DFT results

When the point defect Cd(In) in AlGaInP3 in No. 156 (1-in-4 replacement) is calculated with GGA-PBE, the substitution energy E_sub is 0.9 eV.